Computed values

When the point defect Mg_Bi in HfZrBi (Pnma, no. 62) (substituted fraction x = 1/8) is calculated with optB88-vdW, the density of states within about 0.4 eV of the Fermi level is 0.905 states/eV per atom.
When Pt substituting for Si in beta-Y2Si2O7 (C2/m) (1 in 6) is calculated with B1WC, the computed widest gap near the Fermi level is 2.518 eV and the computed gap between filled and empty levels is 2.518 eV.
When a (111)-oriented surface of tricopper silicide (Pm-3m, no. 221) (4.2-Å-thick slab) is calculated with DFT-PBEsol, the surface energy is 1.3 J/m².
We ran r2SCAN+D3(BJ)-ATM+SOC on a (110)-oriented surface of Mg2Y3Au2AgIn (Amm2, no. 38) (3.8-Å-thick slab) and found that its density of states within about 0.2 eV of the Fermi level is 0.978 states/eV per atom.
When the neutral point defect Se_Mo (next to 6 S) in WMo3S4Se4 (P-6m2, no. 187) (calculated in a cell of 36 atoms) is calculated with HSE06+D3(BJ) (remark: doubtful), the net spin moment of the cell is 0.500 μB and the largest spin moment on one atom is 0.200 μB.
We ran DFT-PBEsol on the (001) surface of Hf2NbC3 (I4/mmm) (6.8 Å film) and found that its surface energy is 1.9 J/m².
When the neutral point defect V_Au (site 2 of 3) in TaAu5 (P4/mmm, no. 123) (24-atom supercell, Au-rich conditions) is calculated with DFT-PBEsol, the formation energy is 0.8 eV.
We ran mBEEF on a (100)-oriented surface of NbSe4 (P4/mcc, no. 124) (5.9-Å-thick slab) (remark: doubtful) and found that its density of states within about 0.2 eV of the Fermi level is 0.214 states/eV per atom.
When a neutral B-on-C antisite (site 2 of 2) in LaYBC2 (I4mm) (25-atom cell, from the pure elements) is calculated with PET-OMAD-S (machine-learned potential), the formation energy is 0.6 eV.
We ran DFT-r2SCAN on Ga3AlP2SbAs (P1, no. 1) and found that its volume is 23 Å³ per atom.
We ran MACE-MPA-0+D3(BJ) (machine-learned potential) on HfZr3S6Se2 (P2/m, no. 10) and found that its formation energy is -1.6 eV per atom.
When a (010)-oriented surface of WVO4 (Pbcn, no. 60) (16.6-Å-thick slab) is calculated with DFT-PBEsol (remark: not the ground state), the surface energy is 1.6 J/m².